As1 Be1 P1 Sn1 (#9) by DFT (r2SCAN) (remark: signs depend on the cell's orientation) => piezoelectric strain constant d11 -0.3 pC/N, piezoelectric strain constant d12 -0.2 pC/N, piezoelectric strain constant d13 -0.2 pC/N, piezoelectric strain constant d15 -1.1 pC/N, piezoelectric strain constant d24 1.0 pC/N, piezoelectric strain constant d26 0.2 pC/N
NaInSe2 (R-3m), holes by r²SCAN + spin-orbit coupling => highest power factor normalised by the relaxation time at 300 K 35 ×10¹⁰ W/(m K² s), highest power factor normalised by the relaxation time at 600 K 69 ×10¹⁰ W/(m K² s), highest power factor normalised by the relaxation time at 900 K 96 ×10¹⁰ W/(m K² s)
Cs1 Er1 S4 Si1 (#19) by r²SCAN and r²SCAN+rVV10 => largest component of the Pockels tensor 0.70 pm/V, largest product of the cubed refractive index and the Pockels coefficient 6.10 pm/V, maximum electro-optic figure of merit n³r/ε (ε along the field) 0.65 pm/V
Sr2Ca2Bi2O (I4/mmm), holes by r²SCAN + spin-orbit coupling (remark: The undoped crystal's own electrons and holes change the coefficient by 10 μV/K or more up to 10¹⁸ per cm³ at 900 K, and the second set's often at heavier doping and lower temperature too. Those values hang on the gap, and on giving electrons and holes the same relaxation time. r2SCAN usually makes a gap too narrow. HSE06 gives these bands a gap of 0.76 eV) => S at carrier concentration 1e+18 cm⁻³ and T = 600 K 480 μV/K, S at carrier concentration 1e+19 cm⁻³ and T = 600 K 292 μV/K, S at carrier concentration 1e+20 cm⁻³ and T = 600 K 127 μV/K
Hg4 Mg1 S5 (#119) by r²SCAN+rVV10 and r²SCAN => elastic constant C<sub>11</sub> 87.1 GPa, elastic constant C<sub>12</sub> 42.9 GPa, elastic constant C<sub>13</sub> 56.5 GPa, elastic constant C<sub>33</sub> 69.6 GPa, elastic constant C<sub>44</sub> 21.5 GPa, elastic constant C<sub>66</sub> 8.0 GPa
Ba1 Cr2 O8 Pd1 (#147), Ba 3d core level, reference: barium, in space group 229 by DFT (r2SCAN) => core-electron binding energy (CEBE) measured from the VB top 779.42 eV, core-electron binding energy shift (ΔCEBE) -1.08 eV, initial-state contribution to the binding energy shift -3.03 eV, core-level shift due to final-state effects 1.95 eV
Cu1 Mg1 O4 V1 (#63), electrons by HSE06 + spin-orbit coupling (remark: The electrons are so heavy that they may hop rather than move in bands, which the calculation assumes) => S at carrier concentration 1e+18 cm⁻³ and T = 300 K -732 μV/K, S at carrier concentration 1e+19 cm⁻³ and T = 300 K -533 μV/K, S at carrier concentration 1e+20 cm⁻³ and T = 300 K -337 μV/K, S at carrier concentration 1e+21 cm⁻³ and T = 300 K -156 μV/K
K3BP2 (C2/c), at 300 K by r²SCAN+rVV10 => size of cubic forces relative to harmonic forces in per cent for classical thermal motion 23, % of heat-carrying phonon scattering from 4ph processes 18, percentage of lattice thermal conductivity from wave-like tunnelling 24
LaInO3 (P63cm) by DFT (r2SCAN) (remark: without LO-TO splitting) => highest phonon wavenumber at q = 0 (without LO–TO splitting) 628 cm^-1
Ba2 Br1 In1 O3 (#129), electrons by HSE06 + spin-orbit coupling => S at carrier concentration 1e+18 cm⁻³ and T = 900 K -519 μV/K, S at carrier concentration 1e+19 cm⁻³ and T = 900 K -324 μV/K, S at carrier concentration 1e+20 cm⁻³ and T = 900 K -151 μV/K
Ga1 N1 O2 Zn2 (#36) by r²SCAN + spin-orbit coupling => intrinsic thermopower at 900 K -737 μV/K
Cs4SnO4 (P21/c), O 1s core level by hybrid DFT (HSE06) => core-electron binding energy (CEBE) measured from the VB top 525.95 eV
O12 P3 Rb1 Ti2 (#167) by DFT (r2SCAN) => root-mean-square displacement of rubidium along the c axis at 298 K 0.077 Å, root mean square atomic displacement (Rb, ⊥ c, 298 K) 0.180 Å, root-mean-square displacement of titanium along the c axis at 298 K 0.060 Å, root mean square atomic displacement (Ti, ⊥ c, 298 K) 0.067 Å, root-mean-square displacement of phosphorus along the c axis at 298 K 0.063 Å, root mean square atomic displacement (P, ⊥ c, 298 K) 0.067 Å
Ca1 O6 Te1 Zn2 (#146) by DFT (r2SCAN) => mean onsite force constant of the calcium atoms 158 N/m, mean onsite force constant of the zinc atoms 142 N/m, mean onsite force constant of the tellurium atoms 725 N/m, mean onsite force constant of the oxygen atoms 219 N/m
zinc hexafluorostannate (#148), holes by HSE06 + spin-orbit coupling => highest power factor normalised by the relaxation time at 300 K 35 ×10¹⁰ W/(m K² s), highest power factor normalised by the relaxation time at 600 K 45 ×10¹⁰ W/(m K² s), highest power factor normalised by the relaxation time at 900 K 43 ×10¹⁰ W/(m K² s)
Ag1 In1 S4 Te1 (#74) by HSE06 + spin-orbit coupling => S (undoped, τ ∝ 1/DOS, 600 K) -949 μV/K, S (undoped, τ ∝ 1/DOS, 900 K) -630 μV/K